Relaxed structures from a DFT study of N on P's site at the B core of the 30° Shockley partial in BP (F-43m)

They can include metastable forms and reference structures, such as a clean host or a free molecule. Learned potentials proposed many of the starting structures, and made any amorphous part.

The defect in the dipole's cell (B288NP287, charge -2), relaxed in r2SCAN:
576
Lattice="17.1489 -15.7539 0.7958 16.2748 15.7539 -0.6512 0 0 12.8304" pbc="T T T"
P 10.006 7.535 -0.247
B 11.878 8.189 -0.156
B 23.015 8.163 -0.173
P 13.772 4.905 -0.102
P 19.364 4.91 -0.069
B 15.629 5.56 -0.081
B 21.218 5.575 -0.104
P 15.613 7.525 -0.094
P 21.171 7.525 -0.128
B 17.468 8.177 -0.089
P 17.477 10.142 -0.069
P 11.893 10.167 -0.136
B 13.769 10.808 -0.077
B 19.329 10.794 -0.086
P 17.549 2.29 -0.013
B 13.814 2.939 -0.046
B 19.385 2.95 -0.036
P 13.814 12.775 -0.013
P 19.363 12.76 -0.036
B 15.687 13.43 0.011
P 10.251 -0.358 0.137
P 15.796 -0.333 0.085
B 12.082 0.306 0.089
B 17.625 0.325 0.065
B 10.346 -2.325 0.238
B 21.47 -2.278 0.212
P 23.418 -5.548 0.36
B 8.569 -4.97 0.385
B 25.288 -4.861 0.449
P 8.537 -3.023 0.376
P 25.29 -2.854 0.407
P 6.733 -5.633 0.484
B 4.935 -2.342 0.576
B 27.2 -2.236 0.73
P 5.041 -0.358 0.711
B 3.219 0.317 0.768
P 32.955 -0.336 0.926
P 3.373 2.296 0.949
B 31.142 0.336 0.971
B 5.271 2.938 1.025
P 27.349 -0.253 1.091
P 5.307 4.91 1.098
B 27.597 3.026 1.22
P 27.561 4.958 1.278
B 7.19 5.545 1.252
B 9.069 8.211 1.322
P 9.123 2.223 1.427
P 25.754 2.464 1.428
P 10.959 4.891 1.424
P 23.952 7.507 1.422
B 10.989 2.917 1.491
B 22.144 2.97 1.508
P 16.566 4.905 1.531
P 22.158 4.92 1.507
B 12.823 5.558 1.482
B 18.413 5.56 1.523
P 12.814 7.53 1.464
P 18.393 7.52 1.511
B 14.679 8.181 1.505
B 20.239 8.173 1.484
P 14.692 10.149 1.528
P 20.239 10.129 1.501
B 16.554 10.801 1.545
B 20.408 0.336 1.642
P 14.764 2.284 1.58
P 20.322 2.298 1.567
B 16.607 2.942 1.578
B 24.061 5.526 1.595
P 16.595 12.768 1.601
B 18.453 13.424 1.593
B 16.82 -12.773 1.745
P 13.026 -0.342 1.704
P 18.578 -0.329 1.673
P 24.076 -0.255 1.668
B 9.287 0.281 1.718
B 14.857 0.319 1.675
P 14.963 -13.433 1.753
P 16.861 -10.809 1.805
B 18.725 -10.156 1.822
P 18.743 -8.189 1.846
B 15.028 -7.534 1.843
P 15.015 -5.574 1.831
B 16.863 -4.916 1.821
P 11.275 -2.971 1.84
P 16.821 -2.952 1.775
B 13.105 -2.307 1.784
B 18.666 -2.293 1.772
B 13.15 -10.14 1.871
P 13.179 -8.191 1.873
B 20.608 -7.536 1.887
P 20.602 -5.563 1.871
B 11.315 -4.934 1.882
B 22.463 -4.896 1.929
P 22.433 -2.92 1.863
B 24.285 -2.217 1.922
P 24.353 -8.215 2.028
B 9.498 -7.555 1.965
P 9.487 -5.613 1.966
B 7.634 -2.413 2.023
B 25.739 0.597 1.996
P 26.232 -5.548 2.096
B 5.804 -4.979 2.104
P 5.814 -3.031 2.142
B 28.113 -4.913 2.251
P 28.147 -2.935 2.32
B 5.945 0.301 2.341
B 30.05 -2.309 2.394
P 7.66 -0.524 2.359
P 2.276 -0.341 2.362
B 0.451 0.328 2.409
P 30.232 -0.329 2.558
B 28.456 0.349 2.635
P 6.195 2.254 2.638
P 28.507 2.341 2.774
B 8.122 2.86 2.94
P 8.128 4.861 2.904
B 26.458 5.54 2.897
B 24.863 3.369 2.979
N 24.848 5.004 2.967
B 10.003 5.544 2.992
P 10.004 7.535 2.961
B 23.009 8.182 3.013
P 11.962 2.265 3.139
P 23.087 2.397 3.11
P 13.771 4.903 3.105
P 19.344 4.907 3.125
B 15.627 5.559 3.126
B 21.18 5.564 3.082
P 15.611 7.524 3.113
P 21.167 7.521 3.073
B 11.876 8.19 3.052
B 17.465 8.177 3.117
P 17.473 10.141 3.138
P 11.89 10.17 3.072
B 13.766 10.809 3.133
B 19.324 10.793 3.122
B 23.108 0.392 3.217
P 17.551 2.287 3.192
B 13.812 2.938 3.16
B 19.385 2.946 3.167
P 13.807 12.778 3.198
P 19.355 12.759 3.173
B 15.68 13.43 3.223
P 17.726 -13.441 3.335
P 15.806 -0.336 3.287
P 21.316 -0.294 3.28
B 12.092 0.301 3.301
B 17.639 0.322 3.268
B 14.067 -12.759 3.382
B 19.601 -12.783 3.358
P 14.088 -10.8 3.435
P 19.649 -10.816 3.425
B 15.941 -10.148 3.418
P 15.957 -8.186 3.44
B 17.812 -7.532 3.445
P 17.802 -5.567 3.433
B 14.079 -4.931 3.434
P 14.041 -2.965 3.389
P 19.617 -2.942 3.4
B 10.345 -2.329 3.45
B 15.88 -2.302 3.366
B 21.466 -2.265 3.422
P 10.255 -0.357 3.356
B 21.525 -10.17 3.486
P 10.378 -8.241 3.546
P 21.545 -8.194 3.507
B 12.24 -7.569 3.485
P 12.234 -5.599 3.474
B 19.657 -4.909 3.454
B 23.416 -7.539 3.598
P 23.421 -5.548 3.567
B 8.575 -4.992 3.603
P 8.544 -3.053 3.595
P 25.303 -2.865 3.607
P 6.727 -5.627 3.68
B 25.293 -4.866 3.653
B 4.926 -2.343 3.785
B 27.223 -2.246 3.918
P 5.002 -0.352 3.916
B 25.781 0.592 3.864
B 3.196 0.321 3.989
P 27.455 -0.267 4.185
P 32.938 -0.336 4.151
B 31.117 0.335 4.199
P 3.365 2.301 4.161
B 5.264 2.946 4.233
P 5.303 4.916 4.307
B 27.614 3.032 4.412
P 27.563 4.961 4.436
B 24.056 5.525 4.398
P 25.778 2.458 4.458
B 7.188 5.548 4.46
B 9.068 8.213 4.531
P 9.123 2.218 4.64
P 10.958 4.888 4.631
P 22.154 4.919 4.641
P 23.954 7.5 4.561
B 10.991 2.912 4.699
B 22.137 2.971 4.717
P 16.566 4.905 4.738
B 12.823 5.555 4.689
B 18.412 5.559 4.726
P 12.814 7.528 4.671
P 18.392 7.519 4.716
B 14.678 8.179 4.712
B 20.237 8.169 4.686
P 14.691 10.146 4.734
P 20.235 10.124 4.707
P 24.183 -0.247 4.763
P 14.768 2.284 4.785
P 20.317 2.298 4.779
B 16.61 2.942 4.783
B 16.553 10.798 4.752
P 16.591 12.764 4.808
B 18.446 13.423 4.801
P 13.049 -0.344 4.902
P 18.57 -0.329 4.894
B 14.872 0.319 4.878
B 20.391 0.336 4.871
P 14.956 -13.433 4.965
B 16.816 -12.773 4.956
P 16.858 -10.809 5.012
B 18.723 -10.155 5.03
B 13.148 -10.137 5.036
B 15.028 -7.533 5.047
P 15.016 -5.574 5.037
B 16.863 -4.916 5.028
P 11.288 -2.98 5.041
P 16.821 -2.953 4.982
B 13.115 -2.31 4.989
B 18.664 -2.294 4.982
B 9.301 0.272 4.971
P 13.181 -8.19 5.073
P 18.743 -8.187 5.053
B 20.608 -7.533 5.095
P 20.605 -5.56 5.077
B 11.322 -4.944 5.087
B 22.469 -4.892 5.134
P 22.444 -2.912 5.066
B 24.309 -2.211 5.11
P 24.352 -8.214 5.236
B 9.505 -7.574 5.167
P 9.499 -5.642 5.169
B 7.634 -2.448 5.247
P 26.229 -5.547 5.305
B 5.8 -4.987 5.306
P 5.802 -3.041 5.352
B 28.108 -4.911 5.462
P 28.14 -2.93 5.534
B 5.913 0.303 5.544
B 30.036 -2.306 5.608
P 7.63 -0.548 5.592
P 2.26 -0.342 5.571
B 0.452 0.33 5.615
P 30.148 -0.321 5.79
P 6.189 2.261 5.847
B 28.305 0.366 5.871
P 28.464 2.34 5.99
B 8.124 2.868 6.148
P 8.127 4.865 6.112
P 24.885 4.925 6.118
B 26.709 5.594 6.09
B 24.906 2.965 6.175
B 10.004 5.545 6.199
P 10.005 7.535 6.167
B 23.013 8.152 6.198
P 11.974 2.271 6.344
P 23.084 2.32 6.31
P 13.774 4.906 6.313
P 19.359 4.909 6.321
B 15.629 5.56 6.333
B 21.211 5.571 6.271
P 15.612 7.524 6.321
P 21.169 7.519 6.274
B 11.877 8.189 6.258
B 17.466 8.176 6.325
P 17.472 10.139 6.347
P 11.892 10.166 6.277
B 13.768 10.806 6.338
B 19.323 10.79 6.329
B 23.224 0.366 6.399
P 17.55 2.289 6.4
B 13.821 2.941 6.367
B 19.384 2.949 6.374
P 13.811 12.774 6.402
P 19.346 12.755 6.381
B 15.682 13.429 6.427
P 17.727 -13.439 6.542
P 15.804 -0.334 6.498
P 21.376 -0.315 6.468
B 12.133 0.308 6.494
B 17.63 0.324 6.479
B 14.045 -12.769 6.593
B 19.599 -12.778 6.568
P 14.067 -10.806 6.634
P 19.647 -10.813 6.633
B 15.929 -10.152 6.62
P 15.953 -8.188 6.647
P 17.8 -5.568 6.64
B 14.088 -4.923 6.642
P 14.048 -2.961 6.598
P 19.617 -2.945 6.606
B 15.883 -2.299 6.574
B 21.469 -2.278 6.626
P 10.33 -0.364 6.557
B 21.523 -10.169 6.696
P 21.543 -8.193 6.715
B 12.263 -7.543 6.692
B 17.809 -7.534 6.652
P 12.251 -5.586 6.683
B 19.656 -4.912 6.661
B 10.366 -2.345 6.652
P 10.426 -8.216 6.752
B 23.415 -7.538 6.806
P 23.418 -5.548 6.775
B 8.587 -5.033 6.791
P 8.574 -3.114 6.786
P 25.293 -2.856 6.821
P 6.733 -5.649 6.87
B 25.288 -4.862 6.863
B 4.912 -2.347 6.99
B 27.209 -2.25 7.145
P 4.958 -0.349 7.12
B 3.165 0.326 7.196
P 32.945 -0.336 7.342
B 31.134 0.336 7.384
P 3.359 2.304 7.37
B 5.265 2.941 7.448
P 27.363 -0.281 7.504
P 5.303 4.913 7.516
B 27.599 3.022 7.646
P 27.617 4.962 7.675
B 7.187 5.547 7.669
B 9.069 8.211 7.737
P 9.143 2.231 7.842
P 25.769 2.395 7.824
P 10.965 4.896 7.838
B 23.939 5.605 7.763
P 23.932 7.539 7.788
B 11.004 2.924 7.903
B 22.146 2.968 7.918
P 16.573 4.906 7.944
P 22.116 4.926 7.875
B 12.828 5.56 7.897
B 18.423 5.56 7.931
P 12.816 7.532 7.88
P 18.397 7.519 7.923
B 14.681 8.181 7.921
B 20.242 8.17 7.893
P 14.691 10.149 7.944
P 20.24 10.125 7.912
P 14.771 2.286 7.995
P 20.321 2.298 7.979
B 16.613 2.943 7.992
B 16.553 10.799 7.961
P 16.59 12.766 8.018
B 18.446 13.423 8.011
P 7.658 -0.554 8.082
P 13.051 -0.343 8.117
P 18.577 -0.329 8.088
P 24.074 -0.272 8.082
B 9.379 0.284 8.132
B 14.873 0.321 8.09
B 20.407 0.334 8.058
P 14.961 -13.433 8.167
B 16.816 -12.772 8.161
P 16.855 -10.809 8.216
B 18.72 -10.155 8.236
P 15.019 -5.571 8.247
B 16.865 -4.915 8.236
P 16.823 -2.952 8.19
B 13.119 -2.309 8.197
B 18.666 -2.294 8.187
B 13.181 -10.141 8.268
P 13.188 -8.187 8.286
P 18.741 -8.189 8.261
B 15.033 -7.532 8.257
B 20.605 -7.536 8.303
P 20.599 -5.565 8.286
B 11.325 -4.943 8.295
B 22.461 -4.901 8.344
P 11.293 -2.982 8.255
P 22.429 -2.928 8.278
B 24.281 -2.231 8.336
P 24.352 -8.214 8.443
B 9.508 -7.579 8.375
P 9.501 -5.643 8.379
B 7.656 -2.455 8.388
B 25.761 0.536 8.402
P 26.232 -5.55 8.511
B 5.809 -4.994 8.506
P 5.816 -3.041 8.544
B 28.115 -4.921 8.667
P 28.152 -2.948 8.736
B 5.995 0.283 8.707
B 30.053 -2.314 8.81
P 2.253 -0.342 8.785
B 0.436 0.328 8.828
P 30.236 -0.334 8.975
P 6.215 2.245 9.046
B 28.46 0.337 9.052
P 28.511 2.331 9.192
P 8.132 4.862 9.317
B 26.7 5.617 9.3
B 8.135 2.861 9.354
B 24.842 3.114 9.393
P 24.845 5.013 9.387
B 10.007 5.546 9.407
P 10.006 7.537 9.376
B 23.01 8.174 9.426
P 23.059 2.336 9.528
P 13.778 4.907 9.521
P 19.352 4.909 9.54
B 15.636 5.561 9.542
B 21.19 5.569 9.497
P 15.616 7.525 9.528
P 21.168 7.523 9.488
B 11.877 8.19 9.469
B 17.471 8.176 9.533
P 11.891 10.169 9.49
B 19.33 10.792 9.535
B 23.091 0.356 9.633
P 11.97 2.273 9.553
P 17.554 2.289 9.609
B 13.819 2.941 9.575
B 19.389 2.948 9.583
P 17.478 10.141 9.553
B 13.767 10.808 9.55
P 13.809 12.776 9.616
P 19.362 12.758 9.584
B 15.682 13.429 9.641
P 15.808 -0.332 9.707
P 21.305 -0.315 9.696
B 12.105 0.308 9.699
B 17.641 0.325 9.687
P 17.722 -13.441 9.752
B 14.07 -12.762 9.8
B 19.597 -12.781 9.779
P 19.644 -10.816 9.842
B 15.946 -10.149 9.835
P 17.8 -5.569 9.85
P 14.047 -2.957 9.809
P 19.612 -2.949 9.817
B 15.884 -2.297 9.783
B 21.457 -2.279 9.837
P 10.289 -0.36 9.76
P 14.098 -10.802 9.852
B 21.522 -10.172 9.904
P 15.958 -8.187 9.857
P 21.543 -8.195 9.923
B 12.265 -7.535 9.903
B 17.811 -7.533 9.862
P 12.251 -5.581 9.894
B 14.089 -4.919 9.851
B 19.653 -4.914 9.87
B 10.36 -2.333 9.856
P 10.426 -8.2 9.966
B 23.415 -7.541 10.014
P 23.419 -5.551 9.982
B 8.58 -4.999 9.991
P 8.56 -3.061 9.984
P 25.303 -2.872 10.023
P 6.732 -5.633 10.09
B 25.293 -4.87 10.069
B 4.936 -2.349 10.194
B 27.232 -2.264 10.333
P 5.034 -0.356 10.32
B 25.797 0.532 10.289
B 3.208 0.315 10.385
P 27.473 -0.296 10.604
P 32.939 -0.337 10.572
B 31.118 0.334 10.619
P 3.372 2.294 10.572
B 5.277 2.929 10.649
P 5.308 4.907 10.72
B 27.614 3.029 10.82
P 25.794 2.39 10.893
P 27.622 4.966 10.872
B 7.19 5.545 10.875
B 9.068 8.212 10.947
P 10.964 4.895 11.046
P 23.93 7.546 11.028
P 9.14 2.226 11.051
B 10.999 2.923 11.113
B 22.142 2.971 11.139
P 22.116 4.929 11.103
B 12.828 5.559 11.104
B 18.426 5.561 11.15
B 23.939 5.611 11.051
P 12.817 7.53 11.087
P 18.398 7.52 11.134
B 14.682 8.18 11.128
B 20.244 8.172 11.106
P 20.243 10.128 11.123
P 24.18 -0.267 11.179
P 14.767 2.286 11.203
P 20.318 2.298 11.197
B 16.611 2.943 11.201
P 16.574 4.906 11.158
P 14.695 10.148 11.15
B 16.558 10.799 11.167
P 16.6 12.765 11.224
B 18.458 13.423 11.215
P 7.622 -0.528 11.306
P 13.03 -0.34 11.327
P 18.568 -0.329 11.313
B 9.344 0.282 11.338
B 14.861 0.321 11.297
B 20.391 0.333 11.288
P 14.959 -13.434 11.383
B 16.816 -12.774 11.375
P 16.857 -10.81 11.432
B 18.722 -10.156 11.449
B 16.863 -4.915 11.445
P 16.82 -2.951 11.4
B 13.11 -2.305 11.406
B 18.663 -2.294 11.399
B 13.184 -10.138 11.473
P 13.188 -8.184 11.495
P 18.742 -8.188 11.471
B 15.033 -7.53 11.466
B 20.607 -7.535 11.511
P 15.018 -5.57 11.456
P 20.603 -5.563 11.493
B 11.319 -4.934 11.504
P 11.28 -2.972 11.464
P 22.44 -2.919 11.482
B 24.304 -2.223 11.527
B 9.501 -7.56 11.591
P 9.489 -5.615 11.591
B 22.467 -4.896 11.55
B 7.648 -2.417 11.604
P 24.352 -8.216 11.651
P 26.229 -5.547 11.722
B 5.811 -4.988 11.726
P 5.824 -3.036 11.759
B 28.109 -4.912 11.881
P 28.14 -2.932 11.954
B 30.037 -2.307 12.025
P 2.287 -0.343 11.982
B 0.47 0.327 12.03
B 6.004 0.289 11.96
P 30.152 -0.322 12.21
B 28.31 0.365 12.288
P 6.211 2.247 12.259
P 28.466 2.34 12.401
P 8.132 4.862 12.524
B 26.705 5.601 12.502
B 8.129 2.863 12.561
B 24.905 2.969 12.59
P 24.885 4.929 12.643
B 10.006 5.545 12.614
P 23.086 2.32 12.731
B 23.226 0.365 12.814
P 11.964 2.27 12.763
P 21.378 -0.315 12.884
P 17.733 -13.442 12.957
B 14.047 -12.768 13.01
B 19.606 -12.784 12.981
P 19.651 -10.818 13.048
B 15.932 -10.152 13.048
P 14.041 -2.958 13.016
P 19.618 -2.945 13.022
B 15.878 -2.298 12.991
P 14.072 -10.806 13.069
B 21.527 -10.174 13.109
P 15.954 -8.188 13.066
P 21.545 -8.196 13.13
B 12.26 -7.538 13.111
B 17.81 -7.534 13.07
P 12.244 -5.581 13.101
P 17.801 -5.568 13.057
B 14.084 -4.92 13.059
B 19.656 -4.912 13.077
P 10.42 -8.204 13.174
B 23.416 -7.54 13.221
